Simulation summary

formula; space group; theory; E_form [eV atom⁻¹]
β-cobalt(II) pyroarsenate; C2/m; r2SCAN; -1.28